Simulation summary

transition-state theory on ωB97M-V//r2SCAN+rVV10 gives the reaction O-[C4H12NSi]* + HfCp(NMe2)3 → O-Hf(C5H5)(NMe2)2* + [C4H12NSi]NMe2 (HfCp(NMe2)3 = (cyclopentadienyl)tris(dimethylamido)hafnium) at a full inhibitor layer of bis(dimethylamino)dimethylsilane (bound by SiMe2(NMe2)2 + H* → SiC4H12N* + C2H7N; 2.1 per nm²) on amorphous SiO2 with 4.1 OH per nm² (1.45 nm² cell, gas at 10 Pa) (remark: not checked against measurements; an unconfirmed saddle; one patch of a glass that a learned potential made; the slab has a lower form; with estimated vibrations) a lg(r_net / s⁻¹) per site, competing pathways excluded, T = 150 °C of -24.1, a lg(r_net / s⁻¹) per site, competing pathways excluded, T = 250 °C of -20.5 and a lg(r_net / s⁻¹) per site, competing pathways excluded, T = 350 °C of -18.1. r2SCAN gives a substitutional C impurity at the O site (C(O)) in beta-gallium(III) oxide (space group C2/m) (charge -2, on the O site with 4 Ga at 1.87 to 2.07 Å) (remark: such values missed their lab check, which had only other elements) a gallium 2p initial-state core-level shift (CLS) in binding energy with respect to the pristine crystal, for the one atom with the lower value among 2 inequivalent types 1.9 Å from the center of the defect of -1.42 eV, an initial-state Ga 2p core-level binding energy shift relative to the pristine crystal for an atom 1.9 Å from the defect center (higher value of 2 inequivalent site types at that distance) of -1.24 eV and an initial-state EB(defective) − EB(pristine) for Ga 2p, averaged over 2 atoms 2.0 Å from the defect center of -1.37 eV. ωB97M-V//ωB97X-D3(BJ) gives bond cleavage in isolated GeH(CF3)⁻ giving GeH⁻ + CF3 (remark: not checked against measurements) a reaction energy for dissociation at 0 K of 3.35 eV. r2SCAN gives Rh (space group Fm-3m) (in tension along [100], other stresses relaxed) (remark: run without spin, though a magnetic state lies lower at the highest stress; past the first instability in r2SCAN) a relative change in volume ΔV/V0 under 12.5% tensile strain of 5.8 %, a relative change in volume ΔV/V0 under 15% tensile strain of 6.9 %, a relative change in volume ΔV/V0 under 17.5% tensile strain of 7.8 %, a relative change in volume ΔV/V0 under 20% tensile strain of 9.0 %, a relative change in volume ΔV/V0 under 22.5% tensile strain of 10.2 % and a relative change in volume ΔV/V0 under 25% tensile strain of 11.5 %. PBEsol on r2SCAN+rVV10 geometries gives a shorted capacitor of polar (Pca21) Hf0.5Zr0.5O2 (001) between V(110) electrodes (8 cation planes thick, ordered alloy, bcc V strained to fit the film, abrupt single-domain model, polarization counted from cubic fluorite) (remark: the same calculation in HSE06 missed its lab check) an n-type SBH (polarization away from the interface) of 0.89 eV, a Schottky barrier for electrons ΦBn (P toward the contact) of 0.48 eV, a hole barrier Φh at the interface with negative bound polarization charge of 3.15 eV and a hole Schottky barrier height with polarization pointing toward the interface of 3.56 eV. r2SCAN+rVV10 gives HfO2 (Pca2₁) doped with Sn at 6.25% of the cation sublattice (stress-free, one quasi-random Hf30Sn2O64 cell, uniform polarization reversal with the polar and spacer layers swapping roles) an average displacement of the anions with respect to the cations of 0.562 Å and an effective charge of an anion over its travel of -1.94 e. r2SCAN gives Cl in an interstitial position (Cl(i)) in ZrAl (space group Cmcm) a relaxation volume in a 192-site supercell of 15.5 Å3 and a shortest defect–Zr distance of 2.42 Å. RPBE//rev-vdW-DF2 predicts that MoH2Cp2 adsorbed on Mo(110) precovered with 11.4 H per nm² (1.75 nm² cell) (remark: the same calculation in rev-vdW-DF2 missed its lab check on clean surfaces; an adsorbed state may be short-lived) has an adsorption energy ΔE_ads (exothermic negative) of -1.05 eV.